First-principles data

formula  system  theory  remark  result
the reaction SiCl2CH3* → SiClCH3* + Cl* on Si/Ti-terminated C54-TiSi2(131) (axes a < b < c)  -  harmonic transition-state theory on optB88-vdW//rev-vdW-DF2  the same calculation in rev-vdW-DF2 missed its lab check on barriers  log10(kf/s⁻¹) at 200 °C 12.5; log10(kf/s⁻¹) at 300 °C 12.6; log10(kf/s⁻¹) at 400 °C 12.6; log10 of the reverse rate constant in s⁻¹ at 300 °C, per site at unit coverages 8.0
amorphous InGaZnO4 of low density (5.24 g/cm³)  H on metal at an O vacancy holding one H (charge -1; with two electrons trapped on metals)  r2SCAN  such values missed their lab check, which had only other elements; a learned potential made the glass; some sites may ionize in a larger cell; some sites include a lasting rearrangement of the glass; most sites are probably less stable than at charge +1  mean ²H abs(C_Q), 7 sites bonded to 1 In and 1 Zn 0.060 MHz; site-averaged ²H quadrupolar coupling magnitude abs(C_Q) over 3 sites bonded to 2 Zn 0.068 MHz
rhombohedral perovskite LaAlO3  point defect Ni_Al, spin-polarized, total moment 0 μB at charge state +1 and 1 μB at charge state 0  HSE06  from an extrapolated curve; such barriers missed their lab check, and real ones can be far lower  ΔEb for electron capture, q = +1 (classical, from potential energy curves along the configuration coordinate) 2.02 eV
clean Ru(0001) surface  band of the rock of CH3 bonded to C (mixed with the skeletal bend at CH bonded to two C and O; the 4th highest in wavenumber of 4 such; one mode per cell) at the reacting site after the step AlMe2(OiPr) → AlMe(OiPr)* + Me*, cell covering 1.0 square nanometres  rev-vdW-DF2  such values missed their lab check in r2SCAN+rVV10; the product may have lower forms  band position (harmonic approximation) 379 cm-1